Calculated properties

We ran PBE on MgZn2O3 in Cm and found that its atomic volume is 12.3 Å^3/atom.